{"compound": "tetragonal SnScY", "space_group": "P4/nmm, #129", "system": "neutral Sc-on-Sn antisite (ScSn), supercell of 24 atoms", "method": "BLYP", "density of states within about 0.4 eV of the Fermi level [states/eV per atom]": 1.153}
{"compound": "rhombohedral Al5Mo", "space_group": "R-3c, #167", "system": "Fe substitutional on Al (FeAl) (next to 9 Al and 3 Mo), 10% Fe doping", "method": "LDA", "density of states within about 0.4 eV of the Fermi level [states/eV per atom]": 0.533, "spin polarisation near the Fermi level [%]": -8.58, "net spin moment of the cell [μB]": 1.276, "largest spin moment on one atom [μB]": 1.111}
{"compound": "triclinic Zr5HfC5", "space_group": "P-1, #2", "method": "HISS", "density of states within about 0.4 eV of the Fermi level [states/eV per atom]": 0.235}
{"compound": "hexagonal Sc6YLa", "space_group": "P-6m2, #187", "system": "neutral Y interstitial (Y_i), supercell of 24 atoms", "method": "r2SCAN", "density of states within about 0.4 eV of the Fermi level [states/eV per atom]": 1.379}
{"compound": "hexagonal AlCu2Ti", "space_group": "P6_3/mmc, #194", "system": "Pt substitutional on Cu (PtCu), substituted fraction x = 1/16", "method": "WC", "density of states within about 0.4 eV of the Fermi level [states/eV per atom]": 0.474}
{"compound": "rhombohedral Ta2Nb3V2C7", "space_group": "R3m, #160", "system": "N substitutional on C (N_C) (site 5 of 7), 4.76% N doping", "method": "HSE06", "density of states within about 0.4 eV of the Fermi level [states/eV per atom]": 0.318}
{"compound": "tetragonal Ru4VNb3", "space_group": "P4/mmm, #123", "system": "neutral vacancy on the Nb sublattice (v_Nb) (12-fold site), supercell of 32 atoms", "method": "r2SCAN", "density of states within about 0.4 eV of the Fermi level [states/eV per atom]": 0.860}
{"compound": "TmFe4Cu3O12", "space_group": "Im-3", "system": "neutral Fe vacancy, 40-atom cell", "method": "r2SCAN", "density of states within about 0.4 eV of the Fermi level [states/eV per atom]": 0.400, "spin polarisation near the Fermi level [%]": -47.59, "net spin moment of the cell [μB]": 23.38, "largest spin moment on one atom [μB]": 3.216}